{"formula": "low-k organosilicate glass (SiCOH) with a 2:3 CH3:Si ratio (Si27C18O45H54 supercell)", "case": "reaction Si-O + HF → Si-F + H-O of one molecule with one Si-O bond, for one representative 1.63 Å Si–O bond, attacked Si coordinated by 3 O and 1 C, leaving O by 2 Si, Si–O–Si angle 148°", "xc": "r²SCAN+rVV10", "remark": "the glass is a bond-switching model; the highest of 2 saddles", "zero-point energy correction to the transition-state energy relative to the free gas and the empty glass [eV]": 0.03}
{"formula": "Si44N62H26 model of a-SiN:H with 20% hydrogen content", "case": "reaction Si-H + NH3 → Si-NH2 + H2 of one molecule with one Si-H bond, attack at Si with bonds of 1.48 Å to H and 1.72, 1.73 and 1.75 Å to N, leaving H attached to 1 Si, at one 1.48 Å bond selected for a low-energy TS", "xc": "r²SCAN+rVV10", "remark": "the glass is a bond-switching model; the highest of 2 saddles; rough, as the saddle's unstable mode wasn't resolved", "zero-point energy correction to the transition-state energy relative to the free gas and the empty glass [eV]": 0.09}
{"formula": "clean GaAs(001)(2×4)-β2", "case": "reaction AsH3(g) → AsH2* + H* (dissociative adsorption) at the two atoms of one dimer (bare As and bare As), top-layer dimer, 2.55 nm² cell", "xc": "r²SCAN+rVV10", "zero-point energy correction to the transition-state energy relative to the separated reactants [eV]": -0.04, "zero-point energy correction to the reaction energy from the separated reactants to the product [eV]": 0.02}
{"formula": "borophosphosilicate glass with three B and two P to 14 Si (modelled as Si28B6P4O75)", "case": "reaction Si-O + NH3 → Si-NH2 + H-O of one molecule with one Si-O bond, at one 1.65 Å bond picked for a low product, with the attacked Si bonded to 4 O, and the leaving O to 1 P and 1 Si at an angle of 137° to the bond", "xc": "r²SCAN+rVV10", "remark": "the glass is a bond-switching model; rough, as the saddle's unstable mode wasn't resolved", "zero-point energy correction to the transition-state energy relative to the free gas and the empty glass [eV]": 0.12}
{"formula": "a-SiO2 (normal density, bond-switching model)", "case": "reaction Si-O + HF → Si-F + H-O of one molecule with one Si-O bond, single reaction site picked for a low TS: breaking bond 1.64 Å, first shell of attacked Si 4 O, first shell of leaving O 2 Si, angle at leaving atom 129°", "xc": "r²SCAN+rVV10", "remark": "the glass is a bond-switching model; the highest of 2 saddles", "zero-point energy correction to the transition-state energy relative to the free gas and the empty glass [eV]": -0.01}
{"formula": "amorphous phase of La2Si2O7", "case": "reaction Si-O + H2O → Si-OH + H-O of one molecule with one Si-O bond, for cleavage of one typical Si–O bond of length 1.64 Å, Si center bound to 4 O, departing O bound to 1 Si and 2 La, angles at O of 95° and 118° to the bond", "xc": "r²SCAN+rVV10", "remark": "a learned potential made the glass; other bonds change too; the highest of 3 saddles; rough, as the saddle's unstable mode wasn't resolved; a higher saddle may lie on the way", "zero-point energy correction to the transition-state energy relative to the free gas and the empty glass [eV]": 0.08}
{"formula": "PSG with a cation fraction P/(P + Si) of 1/9 (model Si32P4O74)", "case": "reaction P=O + HF → P(F)-OH of one molecule with one P=O bond, one site chosen for a low-lying TS, bond length 1.45 Å, attacked P neighbors: 4 O, double-bond O neighbors: 1 P", "xc": "r²SCAN+rVV10", "remark": "the glass is a bond-switching model; other bonds change too; the highest of 2 saddles; rough, as the saddle's unstable mode wasn't resolved", "zero-point energy correction to the transition-state energy relative to the free gas and the empty glass [eV]": 0.10}
{"formula": "amorphous phase of Na2Si2O5", "case": "reaction Na-O + H2O → Na-OH + H-O of one molecule with one Na-O bond, single typical site, bond length 2.23 Å, first shell of target Na: 5 O, of leaving O: 1 Si and 3 Na, angles to the bond at O: 97°, 97°, 134°", "xc": "r²SCAN+rVV10", "remark": "a learned potential made the glass; other bonds change too; the attacked bond doesn't fully break", "zero-point energy correction to the transition-state energy relative to the free gas and the empty glass [eV]": 0.07, "zero-point energy correction to the reaction energy (relative to the free gas and the empty glass) [eV]": 0.07}